Simulation summary

Within PBE, MgZn2O3 (P3m1) (+1.5% biaxial strain in the (0001) plane) is found to have a cell parameter a of 3.320 angstrom, a lattice parameter c of 7.891 angstrom, a volumetric mass density of 4.477 g/cc, a mean nearest-neighbour (NN) spacing of 2.004 angstrom, a shortest O nearest-neighbour distance of 1.998 angstrom and a maximum first-shell bond length around oxygen of 2.024 angstrom. monoclinic PdTiZr2Si4 (Pm, monoclinic) (ε_biax = -1.2% in the (010) plane) was studied in r2SCAN, where its cell parameter a equals 4.976 angstrom, its length of lattice vector b equals 3.739 angstrom, its lattice parameter c equals 7.123 angstrom, its volumetric mass density equals 5.627 g/cc, its mean nearest-neighbour (NN) spacing equals 2.501 angstrom and its shortest Zr nearest-neighbour distance equals 2.637 angstrom.